monoclinic Sr2ZrSnO6 (space group P21/c); r2SCAN; rate of change of the band gap with pressure: 52.0 meV/GPa; theoretical slope of Eg versus the natural logarithm of volume: -8.45 eV; theoretical direct band gap deformation potential ∂Eg,dir/∂ln V: -8.74 eV; inverse volume compressibility: 163 GPa
La5Al2Ge2 (space group Cmce); r2SCAN; volume: 30.3 Å^3/atom
orthorhombic CrPo2 (space group Pnnm); r2SCAN+rVV10; electronic density of states at the Fermi level N(EF): 0.56 per eV per atom
Fe3PdAs4 (space group Pm); r2SCAN; per-atom electron population of the occupied As(4p) states: 3.6; occupied As 4p band center relative to the Fermi level: -4.39 eV
monoclinic Sn5GeTe7 (space group C2/m); r2SCAN+rVV10; ⟨V_Bader⟩(Sn): 24.6 Å³; ⟨V_Bader⟩(Ge): 23.6 Å³; ⟨V_Bader⟩(Te): 37.6 Å³
tetragonal Pd2AuBi2 (space group P4/mbm); r2SCAN; ε′(633 nm): -4.1; optical dielectric constant (imaginary part, 633 nm): 24
Ca4Ta2O9 (space group Pbcn); r2SCAN; electron effective mass along the c axis: 3.6 m₀; conduction-band effective mass along a: 5.3 m₀; electron effective mass along the b axis: 5.7 m₀
rhombohedral Mg3Hg (space group R32); r2SCAN; N_5d(EF) of Hg in states/(eV·Hg atom): 0.015
tetragonal BaTcO4 (space group I41/a); HSE06; theoretical smallest direct gap: 1.86 eV
Y2CuB4O10 (space group P21/c); r2SCAN+U; per-atom electron population of the occupied Y(4d) states: 1.1; Y 4d-band center vs. VBM (occupied states): -3.30 eV; per-atom electron population of the occupied Cu(3d) states: 9.2; Cu 3d-band center vs. VBM (occupied states): -3.43 eV; per-atom electron population of the occupied B(2p) states: 1.0; B 2p-band center vs. VBM (occupied states): -5.74 eV
tetragonal FeRuAl2 (space group P4/mmm); r2SCAN; mass density: 6.79 g cm⁻³
monoclinic K2MoO2(P2O7) (space group C2/c); HSE06; theoretical energy band gap: 4.53 eV
RuO2F2 (space group P41212); r2SCAN (remark: elastically unstable); mass density: 4.78 g cm⁻³
hexagonal Gd2CI (space group P63/mmc); r2SCAN; electronic density of states at the Fermi level N(EF): 0.26 per eV per atom
tetragonal MgNiCu2 (space group P4/mmm); r2SCAN; mean Bader effective charge QB of Mg: 1.58 e; mean Bader effective charge QB of Ni: -0.61 e; mean Bader effective charge QB of Cu: -0.49 e
Ca2CoCu3Ge4 (space group P-4m2); r2SCAN; per-atom electron population of the occupied Co(3d) states: 7.8; occupied Co 3d band center relative to the Fermi level: -2.46 eV; per-atom electron population of the occupied Cu(3d) states: 9.7; occupied Cu 3d band center relative to the Fermi level: -3.58 eV; per-atom electron population of the occupied Ge(4s) states: 1.6; occupied Ge 4s band center relative to the Fermi level: -8.73 eV